DFT results

HSE06 predicts that a (110)-oriented surface of Ge2C (#141) (7.4 Å thick layer) has a density of states within about 0.2 eV of the Fermi energy of 0.305 states/eV per atom.
r²SCAN+rVV10 gives ZrSiS4 (#10) a volume per atom of 21 A^3/atom.
SCAN+rVV10 predicts that 1T-platinum diselenide has a density of states within about 0.4 eV of the Fermi energy of 0.116 states/eV per atom.
SCAN+rVV10 gives MgPb2SSe2 (P3m1) a mh* (harmonic average over directions) of 0.220 mₑ.
optB88-vdW gives a Mg atom occupying an In lattice site (Mg_In) in Pd2InSb (#187) (1 of 8 replaced) a density of states within about 0.4 eV of the Fermi energy of 0.480 states/eV per atom.
HSE06 predicts that HfZrCoSi2 (C2/m) has a density of states within about 0.4 eV of the Fermi energy of 0.444 states/eV per atom.
HSE06 gives a neutral S vacancy (site 4 of 5) in Cd6HgS5Se2 (R3m) (42-atom cell, from the pure elements) (remark: doubtful: it includes the strain energy of another functional's geometry) an E_f of 3.1 eV.
HSE06 gives a neutral vacant O site (Va_O) (next to 1 Ir) in Sc2IrInO8 (#65) (24-atom supercell, referenced to the pure elements) (remark: doubtful: it includes the strain energy of another functional's geometry) an E_f of 1.2 eV.
HSE06 predicts that a (110)-oriented surface of Ba2Zr3O8 (#12) (17.2 Å thick layer) has a γ_surf of 0.8 J m-2.
HSE06+D3(BJ) predicts that a S atom occupying a Se lattice site (S_Se) (site 2 of 2) in 4H(b)-tantalum diselenide (1 of 32 replaced) (remark: doubtful: the cells may differ in a second way, such as a distortion that only some of them made, so their differences needn't come from the stated change) has a density of states within about 0.4 eV of the Fermi energy of 0.388 states/eV per atom.
PBEsol predicts that a (0001)-oriented surface of Pt2AuAg3 (#164) (21.2 Å thick layer) has a work function of 5.0 eV.
PET-OMAD-S (machine-learned potential) predicts that a (100)-oriented surface of Hf2In4Ga (#127) (10.0 Å thick layer) has a γ_surf of 1.3 J m-2.
PBEsol gives a Si atom occupying a C lattice site (Si_C) (site 1 of 4) in Ta5Ti2C7 (#166) (14.3% Si-doped) a density of states within about 0.4 eV of the Fermi energy of 0.362 states/eV per atom.
LDA gives a neutral vacant Cs site (Va_Cs) in Cs2PbCl2At2 (#139) (35-atom supercell, referenced to the pure elements) (remark: doubtful: it includes the strain energy of another functional's geometry) an E_f of 4.2 eV.
HSE03 gives CaCu4Zn4 (#87) a theoretical bandgap of 0.0 eV.
r²SCANh predicts that a N atom occupying an O lattice site (N_O) (2-fold site) in manganese selenate (#62) (3.12% N-doped) (remark: not the ground state) has a theoretical largest spacing between adjacent energy levels near the Fermi level of 1.444 eV, a theoretical energy gap between occupied and unoccupied states of 1.444 eV, a net spin magnetic moment per cell of 39 Bohr magnetons and a largest single-site spin moment (m_max) of 4.605 Bohr magnetons.